Calculated properties

r²SCAN gives orthorhombic Lu2Co3NiSi4 (I212121, orthorhombic) an enthalpy of formation of -0.77 eV/atom.